| compound | system | functional | remark | ⁷¹Ga quadrupole coupling constant (C_Q) [MHz] |
|---|---|---|---|---|
| InGaZnO₄ (amorphous, quench rate = 270 K/ps) | Ga atom (bonded to 4 O; 3.65 Å from the defect) at an O vacancy holding one H (charge +1; as H on metal; the missing O was bonded to 2 In and 2 Zn; nearest metals In at 1.9 Å, In at 2.4 Å, Zn at 2.8 Å, Zn at 2.8 Å and Zn at 3.0 Å) | LAK on r2SCAN geometries | such values missed their lab check; a learned potential made the glass | 14.8 |